Simulation summary

Crystal	Space group	System	Method	Computed bandgap energy [eV]
rhombohedral Li₂VOsO₆	R3, no. 146	at the lattice parameters of Li₂NbOsO₆	LAK	0.00
monoclinic Sn₅Ge	Cm, no. 8	+3.6% biaxial strain parallel to (010), zero out-of-plane strain	TPSS	0.00
tetragonal Fe₂CoNi	P4mm, no. 99	-	DFT-PBEsol	0.00
monoclinic Pt₂ZnCoO₄	P2/m, no. 10	-	DFT-PBEsol	0.00